Q: What does ωB97M-V//r²SCAN+rVV10 give for the reaction O-H* + Hf(MeCp)2Me(OMe) → O-Hf(MeCp)2Me* + MeOH (Hf(MeCp)2Me(OMe) = methoxo(methyl)bis(methylcyclopentadienyl)hafnium) on non-crystalline TiO2 with 4.1 surface OH groups per square nanometer (supercell area of 1.46 nm²) (remark: not checked against measurements; one patch of a glass that a learned potential made)?
A: The ΔEr for forming the adsorbed products from the non-interacting reactants is -1.61 eV, the net reaction energy with reactants and products at infinite separation is -1.26 eV and the by-product desorption energy is 0.34 eV.

Q: What does optB88-vdW//r²SCAN+rVV10 give for the reaction N-H* + HfCl4 → N-HfCl3* + HCl at a full inhibitor layer of hexafluoroacetylacetone (enol) (bound by Hhfac + NH2* → C5HO2F6* + NH3; 1.7 per nm²), less one molecule per cell, on amorphous Si3N4 with surface densities of 4.3 NH2 and 4.3 NH per nm² (supercell area of 1.16 nm²) (remark: not checked against measurements; its edge-sharing tetrahedra may be unusually reactive; one patch of a glass that a learned potential made; the slab has a lower form)?
A: The net reaction energy with reactants and products at infinite separation is -0.19 eV.

Task: estimate the RPBE//rev-vdW-DF2 result for the reaction Sc(Cp)* → Sc(cyclo[CCHCHCHCH])* + H* on Sc/Si-terminated ScSi(010) (axes c < a < b) (remark: this method puts whole depositions too far uphill; the program warned about an electronic state).
Answer: ΔE_rxn (species adsorbed separately) 0.00 eV

Q: What does r²SCAN+rVV10//rev-vdW-DF2 give for the reaction cyclo[CH(SiH)CHCHCHCH]* → cyclo[CH(Si)CHCHCHCH]* + H* on Si-terminated C49-TiSi2(021) (axes a < c < b) (remark: not checked against measurements)?
A: The ΔE_rxn (species adsorbed separately) is 0.02 eV.